First-principles data

| Formula | Space group | System | Method | Result |
|---|---|---|---|---|
| In3S4 | Cmmm, No. 65 | - | r²SCAN | maximum first-shell S–neighbour separation r_max 2.733 Å |
| S | C2/m | at 4 GPa | r²SCAN+D3(BJ) | maximum first-shell S–neighbour separation r_max 1.868 Å; ΔV/V0 -14.91 % |